DFT results

At the PBE0-D3(BJ) on r2SCAN+rVV10 geometries level, the reaction Si-N + NH3 → Si-NH2 + H-N of one molecule with one Si-N bond in Si52N56H16 model of Si-rich a-SiN:H with 13% hydrogen content (at one 1.75 Å bond picked as typical, with the attacked Si bonded to 4 N, and the leaving N to 3 Si at angles of 118° and 127° to the bond) (remark: the glass is a bond-switching model) shows a calculated Γ-point band gap of the cell before the molecule is introduced of 4.08 eV and a calculated Γ-point band gap of the supercell in the pre-reaction complex of 4.08 eV. According to PBE0-D3(BJ) on r2SCAN+rVV10 geometries, the reaction Si-C + H2 → Si-H + H-C of one molecule with one Si-C bond in Si32C16O48H32 model of organosilicate glass (SiCOH) in which one bridge in four is CH2 (at one 1.88 Å bond picked for a low transition state, with the attacked Si bonded to 1 O and 3 C, and the leaving C to 2 H and 2 Si at angles of 107°, 108° and 117° to the bond) (remark: the glass is a bond-switching model) has a calculated Γ-point band gap of the cell before the molecule is introduced of 7.17 eV, a calculated Γ-point band gap of the supercell in the pre-reaction complex of 7.22 eV, a calculated transition-state band gap at Γ of 6.12 eV and a calculated Γ-point band gap of the product supercell of 7.21 eV. At the PBE0-D3(BJ) on r2SCAN+rVV10 geometries level, the reaction P=O + NH3 → P(NH2)-OH of one molecule with one P=O bond in phosphosilicate glass with one P to eight Si (modelled as Si32P4O74) (at one 1.46 Å bond picked as typical, with the attacked P bonded to O at 1.46, O at 1.55, O at 1.57 and O at 1.57 Å, and the double bond's O to 1 P) (remark: the glass is a bond-switching model) shows a calculated Γ-point band gap of the cell before the molecule is introduced of 7.85 eV, a calculated Γ-point band gap of the supercell in the pre-reaction complex of 7.72 eV, a calculated transition-state band gap at Γ of 6.89 eV and a calculated Γ-point band gap of the product supercell of 7.63 eV. According to PBE0-D3(BJ) on r2SCAN+rVV10 geometries, the reaction Si-C + NH3 → Si-NH2 + H-C of one molecule with one Si-C bond in amorphous hydrogenated silicon carbide (a-SiC:H) containing 42 at.% hydrogen (Si40C44H60 model) (at one 1.9 Å bond picked as typical, with the attacked Si bonded to 4 C, and the leaving C to 2 H and 2 Si at angles of 106°, 108° and 109° to the bond) (remark: the glass is a bond-switching model) has a calculated Γ-point band gap of the cell before the molecule is introduced of 4.47 eV, a calculated Γ-point band gap of the supercell in the pre-reaction complex of 4.46 eV, a calculated transition-state band gap at Γ of 3.90 eV and a calculated Γ-point band gap of the product supercell of 4.46 eV. According to PBE0-D3(BJ) on r2SCAN+rVV10 geometries, the reaction Si-N + H2 → Si-H + H-N of one molecule with one Si-N bond in a-Si2N2O (at one 1.73 Å bond picked as typical, with the attacked Si bonded to 1 O and 3 N, and the leaving N to 3 Si at angles of 86° and 119° to the bond) (remark: a learned potential made the glass; the attacked bond doesn't fully break) has a calculated Γ-point band gap of the product supercell of 5.78 eV. At the PBE0-D3(BJ) on r2SCAN+rVV10 geometries level, the reaction Al-O + NH3 → Al-NH2 + H-O of one molecule with one Al-O bond in a-Al2O3 (at one 1.82 Å bond picked as typical, with the attacked Al bonded to 5 O, and the leaving O to 3 Al at angles of 118° and 132° to the bond) (remark: a learned potential made the glass; the attacked bond doesn't fully break) shows a calculated transition-state band gap at Γ of 5.95 eV and a calculated Γ-point band gap of the product supercell of 5.83 eV. At the PBE0-D3(BJ) on r2SCAN+rVV10 geometries level, the reaction Si-C + HF → Si-F + H-C of one molecule with one Si-C bond in amorphous hydrogenated silicon carbonitride (a-SiCN:H) containing 39 at.% hydrogen (Si36N22C28H54 model) (at one 1.89 Å bond picked for a low product, with the attacked Si bonded to 1 H, 1 N and 2 C, and the leaving C to 1 H and 3 Si at angles of 90°, 110° and 146° to the bond) (remark: the glass is a bond-switching model) shows a calculated Γ-point band gap of the cell before the molecule is introduced of 5.49 eV, a calculated Γ-point band gap of the supercell in the pre-reaction complex of 5.59 eV, a calculated transition-state band gap at Γ of 5.71 eV and a calculated Γ-point band gap of the product supercell of 5.58 eV. At the PBE0-D3(BJ) on r2SCAN+rVV10 geometries level, the reaction Ga-O + HF → Ga-F + H-O of one molecule with one Ga-O bond in a-InGaZnO4 (at one 1.84 Å bond picked for a low transition state, with the attacked Ga bonded to 4 O, and the leaving O to 3 Ga at angles of 114° and 152° to the bond) (remark: a learned potential made the glass) shows a calculated Γ-point band gap of the cell before the molecule is introduced of 3.34 eV. According to PBE0-D3(BJ) on r2SCAN+rVV10 geometries, the reaction Si-H + H2 → Si-H + H2 of one molecule with one Si-H bond in hydrogenated amorphous silicon nitride (a-SiN:H, 20 at.% H, Si44N62H26 supercell) (at one 1.49 Å bond picked for a low transition state, with the attacked Si bonded to 1 H and 3 N, and the leaving H to 1 Si) (remark: the glass is a bond-switching model) has a calculated Γ-point band gap of the cell before the molecule is introduced of 6.19 eV, a calculated Γ-point band gap of the supercell in the pre-reaction complex of 6.20 eV, a calculated transition-state band gap at Γ of 6.12 eV and a calculated Γ-point band gap of the product supercell of 6.19 eV. At the PBE0-D3(BJ) on r2SCAN+rVV10 geometries level, the reaction Si-O + H2 → Si-H + H-O of one molecule with one Si-O bond in porous carbon-doped oxide (SiCOH) with a methyl-to-silicon ratio of 2:3 (Si27C18O45H54 supercell) (at one 1.61 Å bond picked as typical, with the attacked Si bonded to 4 O, and the leaving O to 2 Si at an angle of 143° to the bond) (remark: the glass is a bond-switching model) shows a calculated Γ-point band gap of the cell before the molecule is introduced of 7.70 eV, a calculated Γ-point band gap of the supercell in the pre-reaction complex of 7.72 eV, a calculated transition-state band gap at Γ of 6.67 eV and a calculated Γ-point band gap of the product supercell of 7.61 eV. According to PBE0-D3(BJ) on r2SCAN+rVV10 geometries, the reaction Si-F + HBr → Si-Br + HF of one molecule with one Si-F bond in amorphous Si36F8O68 representing fluorosilicate glass (SiOF) with 7 at.% F (at one 1.58 Å bond picked for a low transition state, with the attacked Si bonded to 1 F and 3 O, and the leaving F to 1 Si) (remark: the glass is a bond-switching model) has a calculated Γ-point band gap of the cell before the molecule is introduced of 8.45 eV, a calculated Γ-point band gap of the supercell in the pre-reaction complex of 7.05 eV, a calculated transition-state band gap at Γ of 7.25 eV and a calculated Γ-point band gap of the product supercell of 7.56 eV. According to PBE0-D3(BJ) on r2SCAN+rVV10 geometries, the reaction Ta-O + HF → Ta-F + H-O of one molecule with one Ta-O bond in a-Ta2O5 (at one 1.84 Å bond picked as typical, with the attacked Ta bonded to 6 O, and the leaving O to 2 Ta at an angle of 145° to the bond) (remark: a learned potential made the glass; the attacked bond doesn't fully break) has a calculated Γ-point band gap of the product supercell of 5.36 eV. At the PBE0-D3(BJ) on r2SCAN+rVV10 geometries level, the reaction Si-O + H2O → Si-OH + H-O of one molecule with one Si-O bond in a-Na2Si2O5 (at one 1.63 Å bond picked as typical, with the attacked Si bonded to 4 O, and the leaving O to 2 Si and 1 Na at angles of 117° and 122° to the bond) (remark: a learned potential made the glass; the highest of 2 saddles; a higher saddle may lie on the way) shows a calculated transition-state band gap at Γ of 5.85 eV. According to PBE0-D3(BJ) on r2SCAN+rVV10 geometries, the reaction Si-O + HF → Si-F + H-O of one molecule with one Si-O bond in organosilicate glass (SiCOH) with CH3/Si = 1/3 (Si30C10O55H30 model) (at one 1.6 Å bond picked as typical, with the attacked Si bonded to 4 O, and the leaving O to 2 Si at an angle of 164° to the bond) (remark: the glass is a bond-switching model) has a calculated Γ-point band gap of the cell before the molecule is introduced of 8.00 eV, a calculated Γ-point band gap of the supercell in the pre-reaction complex of 8.08 eV and a calculated Γ-point band gap of the product supercell of 7.81 eV. At the PBE0-D3(BJ) on r2SCAN+rVV10 geometries level, the reaction Si-O + HF → Si-F + H-O of one molecule with one Si-O bond in a-Hf2Si2O5N2 (at one 1.68 Å bond picked as typical, with the attacked Si bonded to 2 O and 2 N, and the leaving O to 1 Si and 2 Hf at angles of 92° and 127° to the bond) (remark: a learned potential made the glass; the highest of 2 saddles; the attacked bond doesn't fully break; a higher saddle may lie on the way) shows a calculated transition-state band gap at Γ of 4.97 eV. According to PBE0-D3(BJ) on r2SCAN+rVV10 geometries, the reaction Zr-O + NH3 → Zr-NH2 + H-O of one molecule with one Zr-O bond in a-ZrO2 (at one 2.04 Å bond picked as typical, with the attacked Zr bonded to 6 O, and the leaving O to 3 Zr at angles of 106° and 142° to the bond) (remark: a learned potential made the glass) has a calculated Γ-point band gap of the cell before the molecule is introduced of 6.01 eV. At the r2SCAN+rVV10 level, the reaction Si-CH3 + HF → Si-F + CH4 of one molecule with one Si-CH3 bond in carbon-doped oxide (SiCOH) with one CH3 per Si (amorphous Si22C22O33H66 model) (at one 1.85 Å bond picked for a low transition state, with the attacked Si bonded to 2 O and 2 C, and the leaving C to 3 H and 1 Si at angles of 111°, 111° and 113° to the bond) (remark: the glass is a bond-switching model) shows a calculated Γ-point band gap of the cell before the molecule is introduced of 5.89 eV, a calculated Γ-point band gap of the supercell in the pre-reaction complex of 5.84 eV, a calculated transition-state band gap at Γ of 5.99 eV and a calculated Γ-point band gap of the product supercell of 5.92 eV. According to PBE0-D3(BJ) on r2SCAN+rVV10 geometries, the reaction Si-O + H2 → Si-H + H-O of one molecule with one Si-O bond in borophosphosilicate glass with three B and two P to 14 Si (modelled as Si28B6P4O75) (at one 1.6 Å bond picked for a low transition state, with the attacked Si bonded to 4 O, and the leaving O to 2 Si at an angle of 149° to the bond) (remark: the glass is a bond-switching model; a higher saddle may lie on the way) has a calculated transition-state band gap at Γ of 7.15 eV. At the PBE0-D3(BJ) on r2SCAN+rVV10 geometries level, the reaction Si-N + HF → Si-F + H-N of one molecule with one Si-N bond in a-Si3N4 (at one 1.78 Å bond picked for a low transition state, with the attacked Si bonded to 4 N, and the leaving N to 3 Si at angles of 116° and 125° to the bond) (remark: a learned potential made the glass; the attacked bond doesn't fully break) shows a calculated transition-state band gap at Γ of 5.08 eV and a calculated Γ-point band gap of the product supercell of 4.63 eV. According to PBE0-D3(BJ) on r2SCAN+rVV10 geometries, the reaction Hf-O + H2 → Hf-H + H-O of one molecule with one Hf-O bond in a-HfSiO4 (at one 2.1 Å bond picked for a low transition state, with the attacked Hf bonded to 5 O, and the leaving O to 3 Hf at angles of 97° and 108° to the bond) (remark: a learned potential made the glass) has a calculated Γ-point band gap of the cell before the molecule is introduced of 6.72 eV and a calculated Γ-point band gap of the supercell in the pre-reaction complex of 6.74 eV. At the PBE0-D3(BJ) on r2SCAN+rVV10 geometries level, the reaction Mg-O + HF → Mg-F + H-O of one molecule with one Mg-O bond in amorphous MgSiO3 (at one 2.03 Å bond picked for a low transition state, with the attacked Mg bonded to 5 O, and the leaving O to 1 Si and 2 Mg at angles of 132° and 134° to the bond) (remark: a learned potential made the glass; the molecule falls apart with no barrier; the attacked bond doesn't fully break) shows a calculated Γ-point band gap of the product supercell of 6.66 eV. According to PBE0-D3(BJ) on r2SCAN+rVV10 geometries, the reaction Si-O + HF → Si-F + H-O of one molecule with one Si-O bond in SiO2 (amorphous, ordinary density, from bond switching) (at one 1.62 Å bond picked as typical, with the attacked Si bonded to 4 O, and the leaving O to 2 Si at an angle of 157° to the bond) (remark: the glass is a bond-switching model) has a calculated Γ-point band gap of the cell before the molecule is introduced of 8.31 eV, a calculated Γ-point band gap of the supercell in the pre-reaction complex of 8.26 eV, a calculated transition-state band gap at Γ of 8.12 eV and a calculated Γ-point band gap of the product supercell of 8.24 eV. According to PBE0-D3(BJ) on r2SCAN+rVV10 geometries, the reaction Si-Si + H2O → Si-OH + H-Si of one molecule with one Si-Si bond in amorphous Si44O66 (SiOₓ, x = 1.5) (at one 2.33 Å bond picked as typical, with the attacked Si bonded to 3 O and 1 Si, and the leaving Si to 1 O and 3 Si at angles of 104°, 108° and 114° to the bond) (remark: the glass is a bond-switching model) has a calculated Γ-point band gap of the cell before the molecule is introduced of 4.65 eV, a calculated Γ-point band gap of the supercell in the pre-reaction complex of 4.65 eV and a calculated Γ-point band gap of the product supercell of 4.70 eV.